Simulation summary

crystal  space group  method  enthalpy of formation [eV per atom]
K2CuIn3Se6  C2/c, monoclinic  PBE0  -0.92
BaMgF4 (barium magnesium fluoride)  Cmc21, orthorhombic  SCAN  -4.05
Cs2MgGe3Se8  P212121, orthorhombic  optB86b-vdW  -0.73
Ba2SmInTe5  Cmc21, orthorhombic  revPBE+D3  -1.31
inverse spinel magnesium indium sulfide  Imma, orthorhombic  revPBE  -0.77
BiCuOSe  P4/nmm  revTPSS  -0.68
RuIn3  P42/mnm, tetragonal  rVV10  -0.09
CaSi2B2O8  Pnma  RPBE  -2.59